Calculated properties

TiTaSi<sub>2</sub> (11-20) surface in R-3m, film 3.6 angstroms in thickness by r²SCAN → DOS within ~0.2 eV of E<sub>F</sub> 0.559 states/eV per atom
CoNi3Cu2 in P3m1, (11-20) surface, 7.4 Å film by r2SCAN+rVV10 → DOS within ~0.2 eV of E<sub>F</sub> 0.743 states/eV per atom, spin polarization near the Fermi level -57.86 %, max. atomic spin moment m<sub>s</sub> 2.106 μ_B
CoFeSb<sub>4</sub> (110) surface in P2/m, film 8.4 angstroms in thickness by PBEsol (remark: doubtful) → DOS within ~0.2 eV of E<sub>F</sub> 0.815 states/eV per atom, spin polarization near the Fermi level -2.45 %, max. atomic spin moment m<sub>s</sub> 1.157 μ_B
NiCo<sub>2</sub>Ru<sub>2</sub>Si<sub>10</sub>, (110) surface slab, roughly 9 angstroms thick, using the ordered phase's crystallographic axes, outermost cobalt atoms replaced by vanadium by vdW-DF → DOS within ~0.2 eV of E<sub>F</sub> 0.416 states/eV per atom, spin polarization near the Fermi level 11.65 %, max. atomic spin moment m<sub>s</sub> 1.553 μ_B
Ga<sub>2</sub>CuLaMg in I-4m2 by PBEsol → DOS within ~0.2 eV of E<sub>F</sub> 0.480 states/eV per atom, polycrystalline shear modulus in the Voigt-Reuss-Hill approximation 42.29 GPa, VRH Young's modulus 106.5 GPa, elastic stiffness c11 125.3 GPa, elastic stiffness c12 44.61 GPa, elastic stiffness c13 54.99 GPa
InAg<sub>5</sub>Au<sub>6</sub> (001) surface in Immm, film 6.1 angstroms in thickness by AM05 → DOS within ~0.2 eV of E<sub>F</sub> 0.336 states/eV per atom
SrPd2Al in R-3m, (11-20) surface, 8.7 Å film by r²SCAN → DOS within ~0.2 eV of E<sub>F</sub> 0.500 states/eV per atom
V8Mo in I4/mmm, (101) surface, 8.5 Å film by HSE06 → DOS within ~0.2 eV of E<sub>F</sub> 0.943 states/eV per atom